Simulation summary

Crystal & Space group & System & Theory & Remark & Density of states within about 0.2 eV of the Fermi level [states/eV per atom] \\
\hline
Sr5Si4 & C2/m & (010) surface, 9.6 Å film & LDA & - & 0.573 \\
RhNb & P4/mmm, no. 123 & (101) facet, film thickness 4.6 Å & LDA & doubtful: the cells may differ in a second way, such as a distortion that only some of them made, so their differences needn't come from the stated change & 1.291 \\
BiAu2Sr2 & Cmmm, no. 65 & (110) facet, film thickness 13.5 Å & mTASK & - & 0.242 \\
Sc2ZnAl2 & P4/mbm & (100) surface, 9.8 Å film & HSE12s & - & 0.689 \\